DFT results

* MoCl$_4$ + SiHCl$_3$ → MoH(SiCl$_3$)Cl$_4$ (gas phase, oxidative addition): ωB97X-D3(BJ) d(Si–H) of the broken bond in the product 2.22 angstrom, Mayer bond index for the cleaved Si-H bond in the product 0.05, Mo–Si internuclear separation for the product's new bond 2.53 angstrom, Mayer bond order of the new Mo-Si bond in the product 0.87, Mo–H internuclear separation for the product's new bond 1.62 angstrom, Mayer bond order of the new Mo-H bond in the product 0.83
* third transition state in the aqueous oxidation of the Si-H bond of SiF3-H by H2O2 with NH3, 3 further explicit waters, etchant at 1 mol/L, its parts already together, multistep oxidation; at this point: H-O forms, Si-H breaks, O-O breaks and H transfer: B3LYP-D4/C-PCM Si(central)–H(leaving) bond length 1.584 angstrom, magnitude of the imaginary vibrational frequency 732 1/cm
* first-order saddle point on the gas-phase ligand-exchange pathway from SiHCl$_3$ + SnCl$_4$ to SiCl$_4$ + SnHCl$_3$, singlet pathway: ωB97X-D3(BJ) length of the breaking Si–H bond 1.58 angstrom, Mayer bond order of the breaking Si–H bond 0.58, length of the breaking Sn–Cl bond 2.43 angstrom, Mayer bond order of the breaking Sn–Cl bond 0.65, bond-forming Si···Cl distance 2.35 angstrom, Mayer bond index for the forming Si-Cl bond 0.64
* reactant complex of the gas-phase reaction MoH2Cp2 + Si(OCH3)(OSiH3)3 → MoH(CH3O)Cp2 + SiH(OSiH3)3, singlet; second reactant: a molecular model of a methoxy group; surface modeled: silica: ωB97X-D3(BJ) Si–H distance (bond formed in the reaction) 3.12 angstrom, MBO(Si–H) for the bond formed during the reaction 0.00